1. Mo3 W4 [No. 12]: r2SCAN+D3(BJ)+SOC density of states within about 0.4 eV of the Fermi level 0.478 states/eV per atom